First-principles data

Within DFT-HSE06, a SrNb2O6(012) slab (P21/c) (terminated by 2 O, with SrO2 beneath, from the bulk band edges) is found to have an ionization energy of 7.26 eV.

Within r2SCAN+rVV10, an ordered Cd0.5Zn0.5Te(10-10) slab (P3m1) (CdTe-terminated, with ZnTe beneath, from the bulk band edges) is found to have an ionization energy of 5.28 eV.

Within DFT-r2SCAN, a calcite-type ScBO3(01-12) slab (terminated by half a plane of O, with half a plane of BO, half a plane of O and Sc beneath, from the bulk band edges) is found to have an ionization energy of 8.34 eV.

Within DFT-HSE06, a MoO3(010) slab (Cmcm) (terminated by 2 O, with Mo beneath, from the bulk band edges) is found to have an ionization energy of 9.04 eV. When MoO3 (Pnma) is measured, the ionisation energy is 9.5 eV.

Within DFT-HSE06, a Ti3Pt4Bi2Sb2(110) slab (I-42m) (TiPt2Sb2-terminated, with Pt beneath, from the bulk band edges) is found to have an ionization energy of 4.85 eV.

The (011) surface of AgAuF5 (P-1) (ending in F over F and AgAuF, from the bulk band edges) was studied in DFT-HSE06, where its ionization energy equals 9.34 eV.

Within DFT-HSE06, the (001) surface of LiSrN (P42/mmc) (ending in half a plane of LiN over Sr, from the bulk band edges) is found to have an ionization energy of 1.99 eV.

The (110) surface of AgGeNbO5 (C2/c) (ending in O over AgGeO, from the bulk band edges) was studied in DFT-HSE06, where its ionization energy equals 7.33 eV.